DFT results

diamond cubic elemental silicon, Te–Pt defect pair (TeSi–PtSi), total magnetic moment 1 μB for q = +1 and 0 μB for q = 0 by DD-r2SCAN (remark: the spin is unsure; from an extrapolated curve; such barriers missed their lab check, and real ones can be far lower) => classical barrier for hole capture at charge state 0 (configuration-coordinate diagram) 0.36 eV
hexagonal lanthanum sesquioxide [P-3m1], C at the O position (CO), total magnetic moment 2 μB for q = +2 and 1 μB for q = +1 by HSE (remark: one charge is never the lowest (negative U); from an extrapolated curve; such barriers missed their lab check, and real ones can be far lower) => classical e⁻ capture barrier (CCD curve crossing, q_initial = +2) 0.39 eV
wurtzite gallium mononitride [P63mc], H–Mn defect pair (H_i–Mn_Ga), total magnetic moment 3 μB for q = +2 and 4 μB for q = +1 by r²SCAN (remark: the pair isn't bound at some charges; the carrier changes its orbital on the way; from an extrapolated curve; such barriers missed their lab check, and real ones can be far lower) => classical e⁻ capture barrier (CCD curve crossing, q_initial = +2) 0.95 eV, nonradiative electron capture barrier in the Marcus approximation, charge state +2 before capture 1.10 eV, Marcus barrier height for hole trapping at the defect with charge +1 0.08 eV
rutile (titanium(IV) oxide), Ni at the Ti position (NiTi), total magnetic moment 2 μB for q = +2 and 1 μB for q = +1 by DD-r2SCAN (remark: the same atoms are lower as another defect; the spin is unsure; one charge is never the lowest (negative U); depends on the cell's size; the host also self-traps holes; from an extrapolated curve; such barriers missed their lab check, and real ones can be far lower) => classical barrier for hole capture at charge state +1 (configuration-coordinate diagram) 0.09 eV, Marcus barrier height for hole trapping at the defect with charge +1 0.08 eV
β-gallium sesquioxide, H–C defect pair (H_i–C_O), 3-fold Ga-coordinated O site, mean distance 1.91 Å, total magnetic moment 1 μB for q = +2 and 0 μB for q = +1, metastable configuration for q = +1 by DD-r2SCAN (remark: it has rearranged away from the named sites; one charge is never the lowest (negative U); the host also self-traps holes; such barriers missed their lab check, and real ones can be far lower) => classical barrier for hole capture at charge state +1 (configuration-coordinate diagram) 0.55 eV, Marcus barrier height for hole trapping at the defect with charge +1 0.10 eV
monoclinic hafnium(IV) oxide, H–W defect pair (H_i–W_Hf), N↑ − N↓ equivalent to 2 μB at q = +1 and 1 μB at q = 0, higher-lying local minimum at q = +1 by HISS (remark: the carrier changes its orbital on the way; one vibration describes it poorly; the host also self-traps holes; such barriers missed their lab check, and real ones can be far lower) => classical barrier for hole capture at charge state 0 (configuration-coordinate diagram) 0.28 eV, Marcus barrier height for hole trapping at the defect with charge 0 0.15 eV
4H-carborundum [P63mc], vacancy–Ga defect pair (VSi–GaSi), Si(h) and Si(k) sites, total magnetization 3 μ_B (q = -2) and 2 μ_B (q = -3) by r²SCAN (remark: the spin is unsure; the pair isn't bound at some charges; from an extrapolated curve; such barriers missed their lab check, and real ones can be far lower) => classical e⁻ capture barrier (CCD curve crossing, q_initial = -2) 0.00 eV
w-aluminium nitride, vacancy–Ca defect pair (VAl–CaAl), total magnetic moment 1 μB for q = +1 and 0 μB for q = 0 by HSE (remark: the same atoms are lower as another defect; the carrier moves to other atoms on the way, and a lower barrier may exist; such barriers missed their lab check, and real ones can be far lower) => classical barrier for hole capture at charge state 0 (configuration-coordinate diagram) 0.43 eV, Marcus barrier height for hole trapping at the defect with charge 0 0.14 eV